Simulation summary

SnMoO3F2 (space group P1, No. 1), gap: G0W0, wavelength: 589, thickness: 500
functional: r2SCAN with independent particles and G0W0's gap, where absorption reaches 1 per μm
remark: by direct transitions alone, 0.17 eV above the indirect gap
photon energy at which the absorption coefficient reaches 1 μm⁻¹: 4.42 eV

NaNbBr2Cl6 (space group P-1, No. 2), gap: HSE06, wavelength: 633, thickness: 500
functional: r2SCAN with independent particles and HSE06's gap, where absorption reaches 1 per μm
photon energy at which the absorption coefficient reaches 1 μm⁻¹: 2.60 eV

Lu6(BO3)4(CO3)2(C2O4) (space group P21/c, No. 14), gap: HSE06, wavelength: 420, thickness: 500
functional: r2SCAN with independent particles and HSE06's gap, where absorption reaches 1 per μm
photon energy at which the absorption coefficient reaches 1 μm⁻¹: 5.32 eV

KB5C (space group Pnma, No. 62)
functional: r2SCAN+rVV10 with independent particles and HSE06's gap, where absorption reaches 1 per μm
remark: 1.48 eV above the gap
photon energy at which the absorption coefficient reaches 1 μm⁻¹: 3.35 eV

LiCuZrS3 (space group Cmc21, No. 36), gap: HSE06, wavelength: 589, thickness: 500
functional: r2SCAN+rVV10 with independent particles and HSE06's gap, where absorption reaches 1 per μm
photon energy at which the absorption coefficient reaches 1 μm⁻¹: 1.45 eV

K2Te3 (space group C2/c, No. 15), gap: HSE06, wavelength: 589, thickness: 500
functional: r2SCAN with independent particles and HSE06's gap, where absorption reaches 1 per μm
remark: by direct transitions alone, 0.66 eV above the indirect gap
photon energy at which the absorption coefficient reaches 1 μm⁻¹: 1.90 eV

BaYAgTe3 (space group Cmcm)
functional: r2SCAN+rVV10 with independent particles and HSE06's gap, where absorption reaches 1 per μm
remark: by direct transitions alone, 0.42 eV above the indirect gap
photon energy at which the absorption coefficient reaches 1 μm⁻¹: 1.78 eV

Ba2FeH6 (space group Fm-3m, No. 225)
functional: r2SCAN with independent particles and r2SCAN's gap, where absorption reaches 1 per μm
remark: by direct transitions alone, 0.26 eV above the indirect gap
photon energy at which the absorption coefficient reaches 1 μm⁻¹: 1.83 eV